DFT results

r2SCAN gives TaNbCrFe in F-43m a DOS at the Fermi level of 0.39 per eV per atom.
r2SCAN predicts that Rh7Bi4S4 in C2/m has a DOS at the Fermi level of 0.51 per eV per atom.
r2SCAN predicts that Cu$_{4}$Zn$_{8}$In in I4/mmm, no. 139 has a DOS at the Fermi level of 0.28 per eV per atom.
r2SCAN predicts that Sc$_{4}$RhTe in Pnma, no. 62 has a DOS at the Fermi level of 0.70 per eV per atom.
r2SCAN+rVV10 gives EuGdAuTe$_{3}$ in P2$_{1}$/m, no. 11 a DOS at the Fermi level of 0.17 per eV per atom.
r2SCAN predicts that Hf$_{3}$NbZn$_{8}$ in R3m, no. 160 has a DOS at the Fermi level of 0.48 per eV per atom.
r2SCAN+rVV10 gives NiMnFeS3 in P21/m a DOS at the Fermi level of 0.12 per eV per atom.
r2SCAN gives η-Fe$_{2}$C a DOS at the Fermi level of 0.53 per eV per atom.
r2SCAN+rVV10 gives LaYGeS in R3m a DOS at the Fermi level of 0.21 per eV per atom.
r2SCAN gives Mg8NiSn2 in Immm a DOS at the Fermi level of 0.31 per eV per atom.
r2SCAN predicts that Cu$_{7}$Ga in Fm$\bar{3}$m, no. 225 has a DOS at the Fermi level of 0.25 per eV per atom.
r2SCAN predicts that PrNi3In6 in Pmmn has a DOS at the Fermi level of 0.42 per eV per atom.
r2SCAN gives Sc$_{5}$TiIn$_{6}$ in Immm, no. 71 a DOS at the Fermi level of 0.48 per eV per atom.
r2SCAN gives Hf$_{2}$Cr$_{3}$Ir in P6$_{3}$/mmc, no. 194 a DOS at the Fermi level of 0.70 per eV per atom.
r2SCAN gives CaMg$_{3}$Zn in P2$_{1}$/m, no. 11 a DOS at the Fermi level of 0.46 per eV per atom.
r2SCAN gives Mg4Pd7Si6 in Im-3m a DOS at the Fermi level of 0.20 per eV per atom.